Calculated properties

α-NaMnO2 was studied in r2SCAN+U, where its bulk modulus K equals 105 GPa.
Within r2SCAN, the (001) surface of Cs2Na2IrO4 (space group C2/m) (remark: may be polar) is found to have a specific surface energy of 0.46 J m⁻².
Mo7 Ta1 (space group P4/mmm, #123) was studied in r2SCAN, where its net magnetic moment μ equals 0.00 Bohr magnetons per atom.
Hf3 Mo1 Zn2(01-12) (space group P-3m1, #164) was studied in r2SCAN, where its specific surface energy equals 2.06 J m⁻².
Ca1 La4 O13 Si3(10-11) (space group P6_3, #173) was studied in r2SCAN, where its specific surface energy equals 1.22 J m⁻².
Ta8Ru (space group R-3) was studied in r2SCAN+rVV10, where its bulk modulus K equals 220 GPa.
Within r2SCAN+rVV10, the (10-1) surface of InSbS3 (space group P21/m) is found to have a specific surface energy of 0.38 J m⁻².
Within r2SCAN with the gap of VASP's G0W0 from r2SCAN, with independent particles, MnBO3 (space group C2/c) (gap: G0W0, wavelength: 193, period: 100, width: 30, height: 150) is found to have a thin-film refractive index (n) at λ = 193 nm of 2.12 and a 193 nm k value of the film of 1.00.
As4 Si3 (space group P-43m, #215) was studied in G0W0 with spin-orbit coupling, where its calculated electronic band gap equals 1.12 eV.
VO2(B) was studied in r2SCAN, harmonic, where its maximum phonon frequency (r2SCAN) equals 869 cm⁻¹, its ω_min at cell-doubling q-points (r2SCAN, negative if imaginary) equals 71 cm⁻¹, its upper edge divided by lower edge of the lowest-frequency gap in the r2SCAN phonon spectrum (set to 1 without a gap) equals 1.28 and its volumetric lattice heat capacity CV/V at 298 K from r2SCAN harmonic phonons equals 2.767 MJ/(m³·K).
Al1 Hf3 N1 (space group Cmcm, #63) was studied in r2SCAN, where its D_calc equals 11.52 g cm⁻³, its decomposition energy ΔEd (compound minus competing phases) equals -35 meV atom⁻¹, its atomization energy per atom equals 6.55 eV/atom and its Fermi-level density of states equals 0.46 per eV per atom. In the lab, Al1 Hf3 N1 (phase not stated) shows a density of 11.2 g/cm³ (ceramic).
Pd5Te2 (space group C2/m) was studied in r2SCAN, for the best-conducting or the mean polarisation (remark: above a zero of ε1 at 5.01 eV that is too damped to count), where its lowest plasmon resonance energy (max-conductivity or avg. polarization) equals 14.13 eV.